amorphous-phase Nb₂O₅, reaction Nb-O + HCl → Nb-Cl + H-O of one molecule with one Nb-O bond, one bond selected for low E_TS, r = 2.09 Å, CN(attacked Nb) = 5 O, CN(leaving O) = 2 Nb, θ(Nb–O–Nb) = 127° by r2SCAN+rVV10 (remark: this method missed its lab check on reaction energies; a learned potential made the glass; other bonds change too; the search is unsure in glasses with a metal; the molecule falls apart with no barrier; the attacked bond doesn't fully break) => Δ_rG at 25 °C and gas partial pressures of 1 bar each -0.62 eV, Δ_rG at 400 °C and gas partial pressures of 1 bar each -0.04 eV, Δ_rG at 900 °C and gas partial pressures of 1 bar each 0.70 eV
silicon-rich hydrogenated amorphous silicon nitride (SiN:H) with 13% H (modelled as Si52N56H16), reaction Si-Si + HCl → Si-Cl + H-Si of one molecule with one Si-Si bond, at one 2.6 Å bond picked for a low product, with the attacked Si bonded to 2 N and 2 Si, and the leaving Si to 1 N and 3 Si at angles of 109°, 112° and 126° to the bond by r2SCAN+rVV10 (remark: this method missed its lab check on reaction energies; the glass is a bond-switching model; the molecule splits at another bond first) => Δ_rG at 25 °C and gas partial pressures of 1 bar each -0.46 eV, Δ_rG at 400 °C and gas partial pressures of 1 bar each 0.14 eV, Δ_rG at 900 °C and gas partial pressures of 1 bar each 0.91 eV